| crystal | system | method | remark | F 1s core ionization energy (relative to the vacuum level of the surface with no adsorbate, calibrated using one experimental peak) [eV] |
|---|---|---|---|---|
| β-Si3N4(0001) surface with 6.0 NH2 and 6.0 NH groups per nm² | F atom (in F4H2MoN; bonded to Mo; accepting an H bond from N; one of 3 alike) of the adsorbed product of the step N-MoF5* + NH3 → N-MoF4(NH2)* + HF (earlier: MoF6 binds at N-H and loses F as HF), adsorbate coverage of 0.67 per nm² | HSE06 ΔSCF on r2SCAN+rVV10 geometries | its lab check passed, but had no case like this; the product may have lower forms | 687.67 |